Calculated properties

SCAN+rVV10 gives the (112̄0) surface of NiRuSi₂Ta₂ (space group #160) (8.1 Å thick film) (remark: doubtful: the gap is so narrow that the bands may be crossed or inverted) a calculated smallest direct gap of 0.081 eV.

HISS predicts that As₃In₈P₅ (space group #156) has a calculated widest gap near the Fermi level of 1.277 eV and a calculated gap between filled and empty levels of 1.277 eV.

MACE-MPA-0 (machine-learned potential) gives the V_Pb⁰ defect (site 1 of 5) in Pb₅S₃SeTe (space group #44) (30-atom host supercell, chemical potentials taken from the elemental phases) a formation energy of 1.3 eV.

MACE-MPA-0 (machine-learned potential) predicts that the (110) surface of MgSn₂ (space group #12) (6.1 Å thick film) has a surface energy of 0.4 J/m².

PBEsol gives the (110) surface of BeCl₃Tl (space group #12) (13.6 Å thick film) an electron affinity of 2.7 eV.

SOGGA gives the Se_I defect (1-fold site) in tellurium tetraiodide (space group #2) (1 of 24 replaced) (remark: doubtful) a net spin moment of the cell of 0.918 μB.

PBEsol gives BaCl₄Sr (space group #166) a calculated band gap of 5.3 eV.

HSE06 predicts that the Bi_Mo defect in Al₅Mo (space group #182) (1 of 8 replaced) has a substitution energy of 5.2 eV.

PBEsol gives the Asᵢ⁰ defect in Al₂As₃In₃P₂ (space group #44) (30-atom host supercell, chemical potentials taken from the elemental phases) a formation energy of 2.6 eV.

HSE06 predicts that the (100) surface of NbTa₃V (space group #12) (13.2 Å thick film) has a density of states within about 0.2 eV of the Fermi level of 1.060 states/eV per atom.

HSE03 predicts that the (112̄0) surface of As₄BGa₂In (space group #160) (7.8 Å thick film) has an electron affinity of 3.9 eV.

PET-OMAD-S+D3(BJ) (machine-learned potential) predicts that Al₃Ga₃In₂S₄Te₄ (space group #8) has a formation energy of -0.4 eV per atom.

PBEsol gives the V_Pd⁰ defect (next to 2 Fe, 4 Pd and 6 Pt) in Fe₂Pd₅Pt₅ (space group #12) (supercell of 36 atoms) a density of states within about 0.4 eV of the Fermi level of 0.972 states/eV per atom, a spin polarisation near the Fermi level of -9.32 %, a net spin moment of the cell of 26.14 μB and a largest spin moment on one atom of 3.267 μB.

HISS gives the (11-20) surface of Cd3Hg2S2Te3 (space group R3m) (6.6 Å film) an electron affinity of 3.9 eV.

PET-OMAD-S (machine-learned potential) predicts that the (110) surface of CuGeP₂ (space group #122) (3.7 Å thick film) has a surface energy of 0.8 J/m².

r²SCAN+rVV10 predicts that Ti3Se3S2Te (space group Cm) has a density of states within about 0.4 eV of the Fermi level of 0.331 states/eV per atom.